Calculated properties

crystal & space group & theory & formation energy [eV per atom] \\
\hline
Pt$_{3}$Se$_{2}$ & R32 & r2SCAN & -0.1 \\
Ti$_{2}$SnN & P6$_{3}$/mmc & r2SCAN & -1.2 \\
Ag$_{5}$Zn$_{4}$ & I4/mmm & r2SCAN & 0.0 \\
Li$_{10}$BaMg$_{2}$ & Fmmm & r2SCAN & 0.0 \\
MgTi$_{4}$N$_{5}$ & C2/m & r2SCAN & -1.8 \\
Ge5Te6 & C2/c & r2SCAN & 0.0 \\
HfSn$_{2}$ & P6$_{2}$22 & r²SCAN+rVV10 & -0.3 \\
TlTa3O9 & P21/m & r2SCAN & -2.6 \\